Task: estimate the HSE06 hybrid DFT result for F on O's site next to S on O's site in monoclinic HfO2 (P21/c) (charge 0, spin 1/2, on the O site with 3 Hf at a mean 2.08 Å and the O site with 3 Hf at a mean 2.08 Å, about C1 symmetry, nucleus: F with 3 Hf at 2.14 to 2.30 Å, part of the defect, 2.3 Å from the atom with the most spin) (remark: this charge is never the stable one).
Answer: net spin on the atom (in its Voronoi cell) 0.048 electrons, net s spin on the atom (in its PAW sphere) 0.001 electrons and net p spin on the atom (in its PAW sphere) 0.004 electrons

Task: estimate the HSE06 hybrid DFT result for Ag_Si in zinc blende SiGe (F-43m, no. 216) (an ordered alloy, charge 0, spin 1/2, about Cs symmetry, nucleus: Si with 4 Ge at 2.37 to 2.41 Å, 2.37 Å from the atom with the most spin, mean of 2 alike) (remark: not the lowest state that a search found; not HSE06's ground state; may be spin-contaminated; sensitive to the k-mesh).
Answer: net spin on the atom (in its Voronoi cell) 0.037 electrons, net s spin on the atom (in its PAW sphere) 0.001 electrons, net p spin on the atom (in its PAW sphere) 0.010 electrons and net d spin on the atom (in its PAW sphere) 0.003 electrons

Q: What does DD-PBE0 on HSE06 geometries give for the Si_Ga–V_Ga pair in zinc blende GaAs (charge -1, spin 1/2, about C1 symmetry, nucleus: Si with 4 As at 2.35 to 2.41 Å, part of the defect, 4.67 Å from the atom with the most spin)?
A: The net spin on the atom (in its Voronoi cell) is 0.000 electrons.

Task: estimate the HSE06 hybrid DFT result for the Ge_Si–Ge_Si pair in β-Si3N4 (charge -1, spin 1/2, about C1 symmetry, nucleus: Ge with 4 N at 1.87 to 1.93 Å, part of the defect and with the most spin) (remark: this charge is never the stable one).
Answer: net spin on the atom (in its Voronoi cell) 0.349 electrons, net s spin on the atom (in its PAW sphere) 0.152 electrons, net p spin on the atom (in its PAW sphere) 0.081 electrons and net d spin on the atom (in its PAW sphere) 0.020 electrons

Task: estimate the DD-PBE0 on HSE06 geometries result for Te on Si's site next to interstitial F in diamond cubic Si (Fd-3m) (charge 0, spin 1/2, about C3v symmetry, nucleus: Si with 4 Si at 2.35 to 2.36 Å, 3.68 Å from the atom with the most spin, mean of 6 alike) (remark: the cell is far too small for this state; sensitive to the k-mesh).
Answer: net spin on the atom (in its Voronoi cell) 0.011 electrons

Q: What does r²SCAN on HSE06 geometries give for Mn on Hf's site in HfSiO4 (I41/amd) (charge -1, spin 2, about C2v symmetry, nucleus: O with 1 Si at 1.64 Å, 1 Mn at 1.97 Å and 1 Hf at 2.28 Å, 1.97 Å from the atom with the most spin, mean of 2 alike)?
A: The net spin on the atom (in its Voronoi cell) is -0.005 electrons.

Q: What does PBEsol on HSE06 geometries give for Mg on Si's site next to Sc on Si's site in 4H-SiC (P63mc) (4H polytype, charge -1, spin 1, on the hexagonal site of Si and the quasi-cubic site of Si, about C1 symmetry, nucleus: Si with 4 C at 1.81 to 1.89 Å, 1.81 Å from the atom with the most spin) (remark: the ground state is unsure)?
A: The net spin on the atom (in its Voronoi cell) is 0.008 electrons.

Task: estimate the DD-PBE0 on HSE06 geometries result for the F_O–Ti_Hf pair in ZrHfO4 (Pc, no. 7) (polar orthorhombic phase, Hf and Zr in alternate (001) planes, charge +2, spin 1/2, on the O site with 1 Hf and 2 Zr at a mean 2.11 Å, about C1 symmetry, nucleus: Ti with 6 O at 1.88 to 2.11 Å and 1 F at 2.44 Å, part of the defect, 2.1 Å from the atom with the most spin).
Answer: net spin on the atom (in its Voronoi cell) -0.037 electrons

Q: What does HSE06 hybrid DFT give for Ru on Zr's site in monoclinic ZrO2 (P21/c) (charge -3, spin 1/2, about C1 symmetry, nucleus: Zr with 7 O at 2.12 to 2.30 Å and 1 Ru at 2.68 Å, 2.68 Å from the atom with the most spin) (remark: this charge is never the stable one)?
A: The net spin on the atom (in its Voronoi cell) is -0.030 electrons, the net s spin on the atom (in its PAW sphere) is -0.003 electrons and the net d spin on the atom (in its PAW sphere) is -0.021 electrons.

Task: estimate the r²SCAN on HSE06 geometries result for the C_N–Li_Al pair in 2H-AlN (charge 0, spin 1/2, about Cs symmetry, nucleus: C with 1 N at 1.55 Å and 4 Al at 1.90 to 2.27 Å, part of the defect and with the most spin) (remark: this charge is never the stable one).
Answer: net spin on the atom (in its Voronoi cell) 0.584 electrons

Q: What does PBEsol on HSE06 geometries give for Hf on La's site next to Sr on La's site in hexagonal La2O3 (P-3m1) (charge +1, spin 1/2, about C1 symmetry, nucleus: La with 7 O at 2.33 to 2.75 Å, 2.66 Å from the atom with the most spin) (remark: a lower, rearranged state exists)?
A: The net spin on the atom (in its Voronoi cell) is 0.009 electrons.

Task: estimate the HSE06 hybrid DFT result for Ag_Sn in tetragonal rutile SnO2 (charge -1, spin 1, about D2h symmetry, nucleus: Ag with 6 O at 2.12 to 2.14 Å, part of the defect and with the most spin).
Answer: net spin on the atom (in its Voronoi cell) 0.888 electrons, net s spin on the atom (in its PAW sphere) -0.008 electrons, net p spin on the atom (in its PAW sphere) -0.010 electrons, net d spin on the atom (in its PAW sphere) 0.928 electrons and net f spin on the atom (in its PAW sphere) -0.001 electrons

Q: What does DD-PBE0 on HSE06 geometries give for the Hf_Al–Mg_Al pair in α-Al2O3 (R-3c, no. 167) (charge +1, spin 1/2, about C1 symmetry, nucleus: Al with 6 O at 1.85 to 1.95 Å, 3.28 Å from the atom with the most spin)?
A: The net spin on the atom (in its Voronoi cell) is -0.001 electrons.

Q: What does PBEsol on HSE06 geometries give for the Hf_In–F_i pair in cubic In2O3 (charge +1, spin 1/2, on the In site with 6 O at a mean 2.19 Å, about C1 symmetry, nucleus: In with 6 O at 2.11 to 2.34 Å, 2.34 Å from the atom with the most spin) (remark: a lower, rearranged state exists)?
A: The net spin on the atom (in its Voronoi cell) is -0.003 electrons.